Computed values

Within DFT-HSE06, Mn$_{2}$OsSn (F-43m) (in the Mn$_{2}$FeSn lattice) is found to have a minimum optical phonon frequency ω$_{min}$ at the Γ point (imaginary modes negative) of 103.7 cm⁻¹.

Within DFT-PBEsol, Y$_{3}$Sc$_{2}$AlN$_{6}$ (P4/mmm) is found to have a minimum optical phonon frequency ω$_{min}$ at the Γ point (imaginary modes negative) of -285.3 cm⁻¹.

MoAu$_{3}$ (R-3m) was studied in MACE-MPA-0 (machine-learned potential), where its minimum optical phonon frequency ω$_{min}$ at the Γ point (imaginary modes negative) equals 36.59 cm⁻¹.

BeZn$_{2}$Te$_{3}$ (P3m1) was studied in HSEsol, where its minimum optical phonon frequency ω$_{min}$ at the Γ point (imaginary modes negative) equals 41.62 cm⁻¹.

Within MACE-MPA-0 (machine-learned potential), CsMg$_{4}$PAs$_{2}$ (P4/mmm) (at 1.5 GPa) is found to have a minimum optical phonon frequency ω$_{min}$ at the Γ point (imaginary modes negative) of 47.80 cm⁻¹.

MgHfSiO$_{5}$ (Cc) (at 12 GPa) was studied in DFT-PBEsol, where its minimum optical phonon frequency ω$_{min}$ at the Γ point (imaginary modes negative) equals -27.40 cm⁻¹, its mean electronic dielectric constant ε$_{∞}$ equals 3.521 and its mean long-wavelength refractive index equals 1.876.

Within r2SCAN+D3(BJ), ZrTi$_{2}$Se$_{6}$ (P-3m1) (-3.6% strain along [1-100], no Poisson relaxation) is found to have a minimum optical phonon frequency ω$_{min}$ at the Γ point (imaginary modes negative) of 25.28 cm⁻¹.

Within SevenNet-0 (machine-learned potential), Sn$_{2}$CSi$_{5}$ (P-42m) is found to have a minimum optical phonon frequency ω$_{min}$ at the Γ point (imaginary modes negative) of 54.90 cm⁻¹.

Mg4OTe3 (R3m) was studied in DFT-r2SCAN, where its minimum optical phonon frequency ω$_{min}$ at the Γ point (imaginary modes negative) equals -190.4 cm⁻¹, its mean electronic dielectric constant ε$_{∞}$ equals 4.927 and its mean long-wavelength refractive index equals 2.220.

Ni3AuSn2 (P-3m1) was studied in PET-OMat-S (machine-learned potential), where its minimum optical phonon frequency ω$_{min}$ at the Γ point (imaginary modes negative) equals 56.46 cm⁻¹.

ordered Ba$_{0.25}$Sr$_{0.5}$Ca$_{0.25}$O (Cmmm) (-2.4% biaxial strain parallel to (001), zero out-of-plane strain) was studied in DFT-r2SCAN, where its minimum optical phonon frequency ω$_{min}$ at the Γ point (imaginary modes negative) equals 88.24 cm⁻¹, its mean electronic dielectric constant ε$_{∞}$ equals 3.707 and its mean long-wavelength refractive index equals 1.925.

L12 NbRu$_{3}$ (Pm-3m) (biaxially strained by -1.6% in the (111) plane) was studied in DFT-r2SCAN, where its minimum optical phonon frequency ω$_{min}$ at the Γ point (imaginary modes negative) equals 139.3 cm⁻¹.